At the DFT (PBEsol) level, C3 Ge2 Sn5 (space group #160) shows a formation energy of 0.56 eV atom⁻¹.